Simulation summary

1. RbCl₃ (space group P-1), (100) surface, 11.0 Å film: HSE12s ionization potential 8.01 eV
2. Hg4SeTe3 (space group P-4m2), Sb substituting for Se, 1 in 4: HSE (remark: doubtful: the k-mesh, or the interpolation on it, may be too coarse) total spin magnetic moment of the cell 3 Bohr magnetons, largest atomic spin magnetic moment 0.264 Bohr magnetons
3. HfTi₉Ge₆ (space group P312), Al replacing Ge (Al_Ge), 1 in 12: PET-OMAD-S (machine-learned potential) energy of substitution 1.35 eV
4. A15 V₃Au, Pd replacing Au (Pd_Au), 1 in 8: r²SCAN density of states within about 0.4 eV of the Fermi energy 1.063 states/eV per atom, spin polarization near the Fermi level 22.77 %, total spin magnetic moment of the cell 15.05 Bohr magnetons, largest atomic spin magnetic moment 0.582 Bohr magnetons
5. Bi₃AsS₃ (space group P2₁/m), (010) surface, 4.1 Å film: r2SCAN+D3(BJ) electron affinity (EA) 4.09 eV
6. SrCaCu2F8 (space group I-4), neutral Li interstitial, 24-atom cell: HSE computed energy separation between the highest filled and lowest empty states 0.114 eV, total spin magnetic moment of the cell 3 Bohr magnetons, largest atomic spin magnetic moment 0.818 Bohr magnetons
7. Ni₂HfGe₂ (space group I4/mmm), neutral Ge-on-Ni antisite (Ge_Ni), 25-atom cell, from the pure elements: optPBE-vdW (remark: doubtful: it includes the strain energy of another functional's geometry) E_form 2.55 eV
8. Mo₂IrPt₅ (space group Amm2): r²SCAN heat of formation -0.24 eV/atom
9. In₄AlN₂As₃ (space group Cm), Sn replacing In (Sn_In) (next to 4 As), 1 in 12: GAM density of states within about 0.4 eV of the Fermi energy 0.110 states/eV per atom
10. Ca₂AgIn₈ (space group P4/mmm): r²SCAN density of states within about 0.4 eV of the Fermi energy 0.400 states/eV per atom
11. Sr₃IrN₃ (space group P6₃/m), (0001) surface, 7.9 Å film: SG4 work function Φ 2.72 eV
12. Na₂RaAs₂ (space group I4/mmm), Sn replacing As (Sn_As), 1 in 18: PET-MAD-S 1.6 (machine-learned potential) energy of substitution 1.36 eV
13. GaAl₂PSb₂ (space group Cm), (010) surface, 10.5 Å film: HSE computed electronic band gap 1.25 eV
14. In₃GaP₂Sb₂ (space group Amm2): GAM aggregate shear-wave velocity VS 2.329 km/s, Debye temperature derived from elastic moduli 246.2 K
15. Zr₄Zn₂In₅ (space group P2/m): r²SCAN heat of formation -0.40 eV/atom
16. 1T-PdSe₂: vdW-DF3-opt1 density of states within about 0.4 eV of the Fermi energy 0.404 states/eV per atom